Calculated properties

Compound, System, Method, Remark, Distance between the projectile and the closest atom at time 36.8 fs [Å], Distance between the projectile and the closest atom at time 47 fs [Å], Distance between the projectile and the closest atom at time 56 fs [Å], Distance between the projectile and the closest atom at time 65 fs [Å], Distance between the projectile and the closest atom at time 74 fs [Å]
"hydroxylated monoclinic HfO2(-111), with 2.3 terminal OH and 2.3 bridging OH per nm², after 3.1 exchanges per nm² of OH for Cl", "one impact of a neutral 25 eV Ar atom, incident along the normal, aimed at a point 0.1 Å from the highest Hf atom, on a line that passes 1.87 Å from O at the top and 0.10 Å from Hf 1.0 Å below the top, slab at 0 K, depths below the host's highest atom, negative above it", r²SCAN molecular dynamics, "one trajectory, not a mean", 1.73, 2.64, 2.92, 3.27, 3.70